- amorphous InGaZnO4 of low density (5.24 g/cm³), O atom (bonded to 1 In and 2 Ga; 3.96 Å from the defect) at an O vacancy holding two H (charge +2; as one H on metal and a hydroxyl; the missing O was bonded to 2 Ga and 1 Zn; nearest metals Ga at 1.9 Å, Ga at 1.9 Å, Zn at 2.6 Å, In at 3.6 Å and Ga at 3.8 Å): r2SCAN meta-GGA (remark: not checked against measurements; a learned potential made the glass; without the cell's charged background, about 0.2 eV higher per unit of positive charge; with the core hole its sign may differ) initial-state O 1s binding-energy shift (relative to its element's mean in the defect-free film) 0.52 eV, initial-state O 1s binding-energy shift (relative to the same atom without the defect) 0.12 eV